PBEsol run on KCuS (P-6m2, No. 187) finished: electron band mass = 0.14 m0
PET-OMAD-S (machine-learned potential) run on tetragonal zirconium dihydride finished: G_Hill = 22.10 GPa, modulus of elasticity (Hill average) = 62.69 GPa, second-order elastic constant C11 = 182.6 GPa, second-order elastic constant C12 = 108.5 GPa, second-order elastic constant C13 = 112.5 GPa, second-order elastic constant C33 = 134.3 GPa
vdW-DF-cx run on Zr2TiSSe5 (Cm, No. 8), pressure: 0.5 GPa finished: N(E) within ~0.2 eV of E_F = 0.126 states/eV per atom
PBEsol run on RbNa4CuO2Se (P4/mmm, No. 123), at the lattice parameters of KNa4CuO2Se (remark: without LO-TO splitting) finished: highest-frequency Γ mode without LO–TO splitting = 692 1/cm
PBEsol run on Sc2Hf2O7 (C2/m, No. 12) finished: static relative permittivity = 14.2
PET-OMAD-S+D3(BJ) (machine-learned potential) run on ordered In0.2Ga0.8P0.6Sb0.4 (R3m, No. 160) finished: minimum optical phonon frequency ω_min at the Γ point (imaginary modes negative) = 32.46 1/cm
r²SCAN run on CuHg2GaTeS3 (P1, No. 1) finished: E_f = -0.40 eV atom⁻¹
HSE06 run on LaMnGa (P4/nmm, No. 129) (remark: not the ground state; doubtful) finished: G_Hill = 30.77 GPa, modulus of elasticity (Hill average) = 77.73 GPa, second-order elastic constant C11 = 103.6 GPa, second-order elastic constant C12 = 15.03 GPa, second-order elastic constant C13 = 42.98 GPa, second-order elastic constant C33 = 83.22 GPa